Computed values

- GaAl5As4Sb2 in P3m1, neutral Sb vacancy (site 1 of 2), 48-atom cell: r2SCAN (remark: doubtful) net spin magnetisation per cell 1 μB, largest local spin magnetic moment μ_spin 0.146 μB
- Sr2RuH6 in Fm-3m: r2SCAN formation energy -0.70 eV atom⁻¹
- 6R-TaSe2 in R3m, Ba substituting for Ta (site 2 of 2), 1 in 8: r2SCAN+D3(BJ) a-axis lattice constant 3.605 Å, unit cell dimension c 37.70 Å, mean dopant–neighbour distance over the 6 closest atoms 2.919 Å, relative change in volume per atom 7.723 %
- TlCl in Fm-3m, (001) surface, 19.0 Å film: TASK electron affinity χ 1.04 eV
- Fe6Co3Pt4Ni3 in Cmmm, orthorhombic, Al_Fe defect (next to 2 Co, 4 Fe, 2 Ni and 4 Pt), substitution level 1/12: r2SCAN electronic DOS in a window of about ±0.4 eV centered on the Fermi energy 0.554 states/eV per atom, spin polarization around the Fermi energy -56.93 %, net spin magnetisation per cell 51.95 μB, largest local spin magnetic moment μ_spin 3.214 μB
- SrCuO2 in Cmcm, orthorhombic, Co_Cu defect, substitution level 1/8: r2SCAN (remark: doubtful) electronic DOS in a window of about ±0.4 eV centered on the Fermi energy 0.173 states/eV per atom, spin polarization around the Fermi energy -6.36 %, net spin magnetisation per cell 1.947 μB
- (110)-oriented TaNbMoMn surface in P4mm, tetragonal, 13.2 Å slab: r2SCAN+rVV10 (remark: doubtful: the cells may be in different spin or electronic states, so their differences needn't come from the stated change) electronic DOS in a window of about ±0.2 eV centered on the Fermi energy 0.792 states/eV per atom
- Cu4Al in P2_13, cubic, Pb_Al defect, substitution level 1/8: r2SCAN electronic DOS in a window of about ±0.4 eV centered on the Fermi energy 0.235 states/eV per atom
- Ca2SF2, (11-20) surface slab, thickness ≈ 10 Å, indices referred to the ordered cell: HSEsol calculated smallest direct gap 4.010 eV
- (010)-oriented SrAgBi surface in Pnma, orthorhombic, 9.9 Å slab: TASK electron affinity χ 2.53 eV
- TiNb in I4/mmm, tetragonal: PET-OMAD-S (machine-learned potential) atomic volume 16.9 Å³/atom
- Y2Pt4AgAl3 in P-4m2, tetragonal, Zn_Al defect (8-fold site), 6.67% Zn doping: PBEsol electronic DOS in a window of about ±0.4 eV centered on the Fermi energy 0.451 states/eV per atom
- HfTaNb2C4 in R3m, rhombohedral: HSE06 (remark: doubtful: it includes the strain energy of another functional's geometry) formation energy -0.81 eV atom⁻¹
- (10-10)-oriented Mg6PtGa2 surface in P-62m, hexagonal, 20.1 Å slab: r2SCAN mean nearest-neighbour distance 2.770 Å, slab thickness between the outermost nuclei 18.10 Å, smallest interatomic separation 2.647 Å
- RuBiO4 in P21/c: r2SCAN formation energy -1.14 eV atom⁻¹
- YSbO3 in R3m, rhombohedral: MACE-MPA-0+D3(BJ) (machine-learned potential) K0 73 GPa